First-principles data

rVV10 predicts that PtTa$_2$S$_4$Se$_2$ (space group C2/m) has a DOS within ~0.2 eV of E$_F$ of 0.172 states/eV per atom.
HSE06 predicts that MgYRh4Sb2 (space group R-3m) has a DOS within ~0.2 eV of E$_F$ of 0.392 states/eV per atom.
r²SCAN+SOC gives the (100) surface of W5Ag2 (space group C2/m) (9.2 Å film) a DOS within ~0.2 eV of E$_F$ of 0.584 states/eV per atom.
HSE06 gives the (1 1 0) face of Hf$_3$Ru$_2$Ni (space group P4/mmm) (d$_{slab}$ = 11.3 Å) a DOS within ~0.2 eV of E$_F$ of 0.539 states/eV per atom.
HSE06 predicts that the (11$\bar{2}$0) face of Nb$_2$VWC$_3$ (space group R3m) (d$_{slab}$ = 7.7 Å) has a DOS within ~0.2 eV of E$_F$ of 0.306 states/eV per atom.
r²SCAN+rVV10 predicts that the (1 1 1) face of fluorite-type AuGa$_2$ (d$_{slab}$ = 14.0 Å) has a DOS within ~0.2 eV of E$_F$ of 0.376 states/eV per atom.
r2SCAN gives the (0 0 1) face of La$_4$RuAu (space group C2/c) (d$_{slab}$ = 12.2 Å) a DOS within ~0.2 eV of E$_F$ of 1.013 states/eV per atom.
HSE06 predicts that the (1 1 0) face of MgLa$_2$Y (space group P4mm) (d$_{slab}$ = 5.2 Å) has a DOS within ~0.2 eV of E$_F$ of 1.185 states/eV per atom.